InSc2CSn (space group #123) by PET-OMAD-S (machine-learned potential) -> isotropic shear modulus μ (Hill approximation) 53.75 GPa, modulus of elasticity (Hill average) 134.7 GPa, single-crystal elastic constant C11 194.4 GPa, single-crystal elastic constant C12 47.62 GPa, single-crystal elastic constant C13 47.05 GPa, single-crystal elastic constant C33 150.2 GPa
Sc2IrCrO8 (space group #65) by PET-OMat-S (machine-learned potential) -> isotropic shear modulus μ (Hill approximation) 78.46 GPa, modulus of elasticity (Hill average) 199.5 GPa, VRH Poisson's ratio 0.271, longitudinal wave velocity of the polycrystalline aggregate 6.728 km/s, polycrystalline transverse sound velocity 3.769 km/s, Debye temperature derived from elastic moduli 552.1 K
ZrCo5 (space group P6/mmm) by MACE-MPA-0 (machine-learned potential) -> isotropic shear modulus μ (Hill approximation) 76.36 GPa, modulus of elasticity (Hill average) 201.4 GPa, relative energy E_rel (reference: F-43m structure) 4.15 meV/atom, VRH Poisson's ratio 0.319, longitudinal wave velocity of the polycrystalline aggregate 5.912 km/s, polycrystalline transverse sound velocity 3.048 km/s
WAg7 (space group I4/mmm) by PET-OMat-S (machine-learned potential) -> isotropic shear modulus μ (Hill approximation) 31.98 GPa, modulus of elasticity (Hill average) 87.01 GPa, single-crystal elastic constant C11 138.4 GPa, single-crystal elastic constant C12 78.66 GPa, single-crystal elastic constant C13 95.69 GPa, single-crystal elastic constant C33 117.8 GPa
Sc4GeTe3 (space group Pm-3m), Immm order with 50% unlike pairs by MACE-MPA-0 (machine-learned potential) -> isotropic shear modulus μ (Hill approximation) 37.92 GPa, modulus of elasticity (Hill average) 94.40 GPa, frequency of the highest optical mode at Γ in the computed cell 223.5 cm-1, configurational energy (Cmmm ordering taken as zero) 77.14 meV/atom, VRH Poisson's ratio 0.245, longitudinal wave velocity of the polycrystalline aggregate 4.560 km/s
Hf2S3 (space group #12) by SevenNet-0 (machine-learned potential) -> isotropic shear modulus μ (Hill approximation) 34.57 GPa, modulus of elasticity (Hill average) 91.97 GPa, VRH Poisson's ratio 0.330, longitudinal wave velocity of the polycrystalline aggregate 4.231 km/s, polycrystalline transverse sound velocity 2.131 km/s, Debye temperature derived from elastic moduli 263.1 K
MnFeNi6 (space group #123) by MACE-MPA-0 (machine-learned potential) -> isotropic shear modulus μ (Hill approximation) 102.1 GPa, modulus of elasticity (Hill average) 261.8 GPa, single-crystal elastic constant C11 292.8 GPa, single-crystal elastic constant C12 151.2 GPa, single-crystal elastic constant C13 152.9 GPa, single-crystal elastic constant C33 298.8 GPa
tetragonal BaO2 (space group I4/mmm) by r2SCAN -> isotropic shear modulus μ (Hill approximation) 40.20 GPa, modulus of elasticity (Hill average) 102.8 GPa, single-crystal elastic constant C11 138.1 GPa, single-crystal elastic constant C12 69.95 GPa, single-crystal elastic constant C13 35.49 GPa
Sr4AuZn3 (space group #25) by PET-MAD-S 1.6 (machine-learned potential) -> isotropic shear modulus μ (Hill approximation) 12.93 GPa, modulus of elasticity (Hill average) 33.85 GPa, VRH Poisson's ratio 0.309, longitudinal wave velocity of the polycrystalline aggregate 3.046 km/s, polycrystalline transverse sound velocity 1.601 km/s, Debye temperature derived from elastic moduli 170.4 K
InGa2AuP4 (space group P-42m) by GFN1-xTB (tight binding) -> isotropic shear modulus μ (Hill approximation) 19.34 GPa, modulus of elasticity (Hill average) 53.31 GPa, single-crystal elastic constant C11 82.95 GPa, single-crystal elastic constant C12 67.30 GPa, single-crystal elastic constant C13 63.39 GPa, single-crystal elastic constant C33 104.4 GPa
Pb7SnS6Se2 (space group #10) by MACE-MPA-0 (machine-learned potential) -> isotropic shear modulus μ (Hill approximation) 23.39 GPa, modulus of elasticity (Hill average) 60.44 GPa, VRH Poisson's ratio 0.292, longitudinal wave velocity of the polycrystalline aggregate 3.329 km/s, polycrystalline transverse sound velocity 1.805 km/s, Debye temperature derived from elastic moduli 198.1 K
HfTa3Nb4 (space group #139) by PET-OMat-S (machine-learned potential) -> isotropic shear modulus μ (Hill approximation) 20.69 GPa, modulus of elasticity (Hill average) 59.48 GPa, frequency of the highest optical mode at Γ in the computed cell 179.0 cm-1, configurational energy (P4/mmm ordering taken as zero) 2.668 meV/atom, VRH Poisson's ratio 0.437, longitudinal wave velocity of the polycrystalline aggregate 3.910 km/s